First-principles data

ωB97M-V//ωB97X-D3(BJ) run on TaF3(OH) → TaF3 + OH (gas phase) (remark: not checked against measurements) finished: 0 K bond dissociation energy = 4.65 eV
optB88-vdW//rev-vdW-DF2 run on CH3N(C)CH3 on Rh(111) (remark: the same calculation in rev-vdW-DF2 missed its lab check) finished: formation energy relative to CH4(g), NH3(g) and H2(g) = 1.94 eV